HSE06 with spin-orbit coupling where it matters, at 300 K predicts that tetragonal zirconia (space group P4₂/nmc) (carriers: holes) has a density of states effective mass of holes calculated with the HSE06 hybrid functional of 8.42 mₑ.